Calculated properties

RPBE//rev-vdW-DF2 predicts that the Al(CH₃)₃ adsorbate on the NiAl(110) slab with mixed Al–Ni termination and a pre-existing adlayer of 8.5 CO units per nm² (A = 0.94 nm²) (remark: a rough estimate, and no saddle) has an energy to press the molecule through the layer, relative to the gas of 3.31 eV.

RPBE//rev-vdW-DF2 gives H2 adsorbed on Ru(0001) precovered with 2.9 tmm per nm² (1.02 nm² cell, tmm: trimethylenemethane) (remark: a rough estimate, and no saddle) an energy to press the molecule through the layer, relative to the gas of 0.38 eV.